scandium indium aluminum oxide (ScIn2AlO6) (C2/m, #12) was studied in SG4, where its mean electron effective mass equals 0.30 electron masses.